First-principles data

Calculations on a μ-Ta$_{7}$Fe$_{6}$(0001) slab (outermost layer Ta, subsurface Ta and Ta and, on the other side, outermost layer 3 Fe, subsurface Ta) with r²SCAN yield a mean surface energy of 2.81 J/m² and a mean tensile surface stress averaged over directions of 2.1 N/m.
Calculations on a $\mathrm{V_{Al}}$ center in ordered Ga$_{0.25}$Al$_{1.75}$O$_{3}$ (R$\bar{3}$) (frac. coords [0.0, 0.5, 0.15], Wyckoff symbol 18f) with HSE06 yield a transition level above valence band (-1/-2) of 1.90 eV, a transition level below conduction band (-1/-2) of 5.55 eV, a transition level above valence band (-2/-3) of 2.40 eV and a transition level below conduction band (-2/-3) of 5.05 eV.
Calculations on a (20$\bar{1}$) slab of strontium yttrium aluminum oxide (Sr$_{6}$Y$_{2}$Al$_{4}$O$_{15}$) (C2) (outermost layer half a layer of Sr, subsurface O, from the bulk band edges) with HSE06 yield an ionization energy of 5.8 eV.
Calculations on dilute-limit Se incorporation in alpha-WSi$_{2}$ with r²SCAN (remark: it replaces Si; with a chemical potential of -0.46 eV for the replaced atom) yield a heat of solution from its element of 2.24 eV.
With r²SCAN, we obtain for a CaSnTeO$_{6}$(10$\bar{1}$0) slab (P$\bar{3}$1c) (outermost layer Sn (out of SnTe), subsurface 2 O, 2 O, Te (out of SnTe) and 2 O) a surface energy of 1.7 J/m².
Calculations on a (001) slab of Ta$_{5}$Nb$_{4}$Fe intermetallic (P4/mmm) (outermost layer Nb, subsurface Ta, Nb, Ta, Nb, Ta and Fe and, on the other side, outermost layer Ta, subsurface Nb, Ta and Fe) with r²SCAN yield a mean surface energy of 2.57 J/m² and a mean tensile surface stress averaged over directions of 0.8 N/m.
Calculations on a $\mathrm{Ba_{Cs}}$ center in CsAsSe$_{2}$ (Pbca) (optimal growth conditions for forming the defect) with r2SCAN+rVV10 with HSE06 band edges yield a formation energy with Fermi level at valence band top (charge +1) of 0.34 eV and a formation energy with Fermi level at valence band top (charge -1) of 3.25 eV.
With r2SCAN+rVV10, we obtain for NbSiSe (P4/nmm) an exfoliation energy of 27.2 meV/Å², an exfoliation energy of 53 meV/atom, a layer states at Fermi level of 0.35 per eV per atom, a layer work function of 4.64 eV and a layer thickness between outermost nuclei of 6.44 Å.
With r2SCAN with HSE06 band edges, we obtain for a $\mathrm{Si_{Sb}}$ center in Ba$_{3}$SrSb$_{2}$O$_{9}$ (P$\bar{1}$) (2i site at (0.36, 0.69, 0.16), under the growth conditions most favorable for the defect) a formation energy with Fermi level in mid gap of 1.74 eV.
Calculations on a neutral B vacancy defect (Vac_B) in Sr6YMn(BO3)6 (#2) (Wyckoff position 2i (0.38, 0.3, 0.04), B-rich limit) with r2SCAN+U yield a formation energy of 8.3 eV.
With r2SCAN+U, we obtain for a (10$\bar{1}$0) slab of magnesium zinc manganese fluoride (MgZnMnF$_{6}$) (P$\bar{3}$1c) (outermost layer half a layer of Mn$_{2}$F$_{4}$, subsurface MgZnF$_{4}$, from the bulk band edges) an ionization energy of 6.4 eV.
Calculations on the (110) surface of tolovkite (IrSbS) (P213) (ending in S over Ir) with r²SCAN yield a filled surface states above valence top of 0.35 eV, an empty surface states below conduction bottom of 1.09 eV and a tensile surface stress averaged over directions of 1.0 N/m.
With r2SCAN+rVV10, we obtain for an InTeI(100) slab (P2$_{1}$/c) (outermost layer I, subsurface Te) a surface energy of 0.1 J/m².
Calculations on the (11-20) surface of LuCuO2 (P63/mmc) (ending in LuCuO2 over LuCuO2, from the bulk band edges) with HSE06 yield an electron affinity of 1.0 eV.
Calculations on a (100) slab of yttrium silver tin sulfide (YAgSn$_{2}$S$_{4}$) (P2/m) (outermost layer half a layer of YSn, subsurface 2 S, from the bulk band edges) with r²SCAN yield an ionization energy of 4.1 eV.
With r2SCAN with HSE06 band edges, we obtain for a $\mathrm{Cl_{O}}$ center in yttrium scandium oxide (YSc$_{3}$O$_{6}$) (Ia$\bar{3}$) (remark: further charges may be stable) a unpaired electrons (charge +1) of 0.00 and a unpaired electrons (charge 0) of 1.